Simulation summary

With r²SCAN, we obtain for NiZnAl4 (I41/amd) an unscreened free-carrier plasma energy ħω_p of 7.02 eV, a minimum principal-axis bare plasma energy ħω_p,min of 6.91 eV, a lowest-energy plasmon of 16.06 eV, a solar-weighted absorptance of an optically thick sample of 33 %, a luminous transmittance of a 10 nm thick film of 34 % and a width of the hyperbolic frequency range of 0.00 eV.
With r²SCAN, we obtain for YPdPt2Si2 (#164) an unscreened free-carrier plasma energy ħω_p of 5.09 eV, a minimum principal-axis bare plasma energy ħω_p,min of 1.57 eV, a lowest-energy plasmon of 18.25 eV, a quasi-static Q_LSPR (−ε1/ε2) at 633 nm of 0.51, a solar-weighted absorptance of an optically thick sample of 39 % and a luminous transmittance of a 10 nm thick film of 39 %.
Calculations on Hf4Co3Al16 (#123) with r²SCAN yield an unscreened free-carrier plasma energy ħω_p of 3.25 eV, a minimum principal-axis bare plasma energy ħω_p,min of 2.21 eV, a lowest-energy plasmon of 16.73 eV, a solar-weighted absorptance of an optically thick sample of 43 %, a luminous transmittance of a 10 nm thick film of 22 % and a width of the hyperbolic frequency range of 0.00 eV.
With r²SCAN, we obtain for Sc4Cu2AgGa (#166) an unscreened free-carrier plasma energy ħω_p of 4.54 eV, a minimum principal-axis bare plasma energy ħω_p,min of 4.33 eV, a lowest-energy plasmon of 12.92 eV, a solar-weighted absorptance of an optically thick sample of 47 %, a luminous transmittance of a 10 nm thick film of 40 % and a width of the hyperbolic frequency range of 0.00 eV.
Calculations on Sc3RuIn3Sn2 (#189) with r²SCAN yield an unscreened free-carrier plasma energy ħω_p of 2.07 eV, a minimum principal-axis bare plasma energy ħω_p,min of 2.02 eV, a lowest-energy plasmon of 13.51 eV, a solar-weighted absorptance of an optically thick sample of 49 %, a luminous transmittance of a 10 nm thick film of 18 % and a width of the hyperbolic frequency range of 0.00 eV.
With r²SCAN, we obtain for Ag2Zn4Al5 (#55) an unscreened free-carrier plasma energy ħω_p of 6.75 eV, a minimum principal-axis bare plasma energy ħω_p,min of 5.22 eV, a lowest-energy plasmon of 13.96 eV, a quasi-static Q_LSPR (−ε1/ε2) at 633 nm of 1.6, a solar-weighted absorptance of an optically thick sample of 15 % and a luminous transmittance of a 10 nm thick film of 13 %.
Calculations on Ba3LaSe4 (#65) with r2SCAN+rVV10 yield an unscreened free-carrier plasma energy ħω_p of 2.92 eV, a minimum principal-axis bare plasma energy ħω_p,min of 2.78 eV, a lowest-energy plasmon of 1.21 eV, an interband absorption onset energy of 0.57 eV, an optical transparency window width ΔE above the plasmon of 0.03 eV and a solar-weighted absorptance of an optically thick sample of 76 %.
With r²SCAN, we obtain for ErPtIn (#189) an unscreened free-carrier plasma energy ħω_p of 4.03 eV, a minimum principal-axis bare plasma energy ħω_p,min of 3.23 eV, a lowest-energy plasmon of 14.29 eV, a solar-weighted absorptance of an optically thick sample of 45 %, a luminous transmittance of a 10 nm thick film of 25 % and a width of the hyperbolic frequency range of 0.00 eV.
Calculations on ZrInGa2 (#123) with r²SCAN yield an unscreened free-carrier plasma energy ħω_p of 6.76 eV, a minimum principal-axis bare plasma energy ħω_p,min of 6.51 eV, a lowest-energy plasmon of 14.22 eV, a quasi-static Q_LSPR (−ε1/ε2) at 633 nm of 0.27, a solar-weighted absorptance of an optically thick sample of 33 % and a luminous transmittance of a 10 nm thick film of 20 %.
Calculations on HfRh4Al3 (R-3m) with r²SCAN yield an unscreened free-carrier plasma energy ħω_p of 3.92 eV, a minimum principal-axis bare plasma energy ħω_p,min of 3.31 eV, a lowest-energy plasmon of 19.19 eV, a solar-weighted absorptance of an optically thick sample of 51 %, a luminous transmittance of a 10 nm thick film of 29 % and a width of the hyperbolic frequency range of 0.00 eV.
With r²SCAN, we obtain for W2Ni5Pt5 (#12) an unscreened free-carrier plasma energy ħω_p of 2.76 eV, a minimum principal-axis bare plasma energy ħω_p,min of 2.41 eV, a quasi-static Q_LSPR (−ε1/ε2) at 633 nm of 0.02, a solar-weighted absorptance of an optically thick sample of 33 %, a luminous transmittance of a 10 nm thick film of 10 % and a width of the hyperbolic frequency range of 0.00 eV.
With r²SCAN, we obtain for Zr5InSb3 (#193) an unscreened free-carrier plasma energy ħω_p of 2.32 eV, a minimum principal-axis bare plasma energy ħω_p,min of 2.27 eV, a lowest-energy plasmon of 16.76 eV, a quasi-static Q_LSPR (−ε1/ε2) at 633 nm of 0.07, a solar-weighted absorptance of an optically thick sample of 44 % and a luminous transmittance of a 10 nm thick film of 27 %.